{"compound": "BP", "system": "sheet", "method": "DFT-PBE", "ionization energy [eV]": 5.13}
{"compound": "cadmium(II) iodide", "system": "freestanding sheet", "method": "DFT-r2SCAN", "ionization energy [eV]": 6.70}
{"compound": "tin(IV) selenide", "system": "freestanding sheet", "method": "SCAN", "ionization energy [eV]": 6.26}
{"compound": "gallium(II) telluride", "system": "freestanding sheet, uniaxially strained in-plane by +1%, normal to a shortest lattice vector", "method": "DFT-PBEsol", "ionization energy [eV]": 5.04}